DFT results

Q: What does r2SCAN give for Ti2AlC MAX phase?
A: The surface energy of the lowest termination of the easiest face at the C-rich limit is 1.63 J/m² and the work function of the lowest termination of the easiest face at the C-rich limit is 4.24 eV.